First-principles data

## ordered Sc0.6In0.4N (R-3m), +1.5% biaxial strain in the (0001) plane
DFT-PBEsol results
calculated electronic band gap: 1.21 eV

## Bi1 Ga1 Ge1 Se4, atomically thin sheet, on the lattice of GeBiSbSe4
DFT-PBE results
calculated electronic band gap: 0.49 eV

## GaAlSb2 (P3m1), -1% biaxial strain in the (11-20) plane
B3LYP results
calculated electronic band gap: 1.19 eV

## ordered Hg0.5Zn0.5S (R3m)
DFT-HSE06 results
calculated electronic band gap: 1.35 eV

## paraelectric LiTaO3
PBE0@PBE results
calculated electronic band gap: 5.75 eV
experiment: LiTaO3 (R3c): band gap 4.7 eV

## Cd1 Hg2 Te3 (Imm2), -3% biaxial strain in the (010) plane
DFT-PBE results
calculated electronic band gap: 0.00 eV

## C6 Si3 Ta2 W1 (P3m1)
r²SCAN+D3(BJ)+SOC results
calculated electronic band gap: 0.00 eV

## ordered Ge0.5Si4.5C (Cm)
AM05 results
calculated electronic band gap: 0.00 eV

## Ge3Si (R3m)
DFT-PBEsol results
calculated electronic band gap: 0.30 eV

## Fe3 Mn1 (R-3m)
DFT-PBEsol results
calculated electronic band gap: 0.00 eV

## Ti4SeS7, sheet, +1.5% uniaxial strain along a shortest lattice vector
HSEsol results
remark: doubtful: the cells may differ in a second way, such as a distortion that only some of them made, so their differences needn't come from the stated change
calculated electronic band gap: 0.53 eV

## Mo1 Se1 Te1 (P-6m2), -3% biaxial strain in the (0001) plane
DFT-r2SCAN results
calculated electronic band gap: 0.43 eV